Computed values

## gaseous Ni(dmae)2⁻, doublet, anion of: bis(2-dimethylaminoethoxo)nickel
ωB97X-D3(BJ) results
charge on the Ni atom from Hirshfeld population analysis (HPA): 0.01 e
Hirshfeld charge on each 2-dimethylaminoethoxo ligand: -0.51 e
Ni Hirshfeld spin population: 0.91
Hirshfeld spin population on each 2-dimethylaminoethoxo ligand: 0.05